Computed values

We ran r²SCAN on Sr2CoRuO6 (C2/m) and found that its site magnetic moment (max.) is 2.83 μB, its saturation magnetization is 0.00 T and its lowest energy among non-FM spin configurations, referenced to FM is -72 meV per magnetic atom.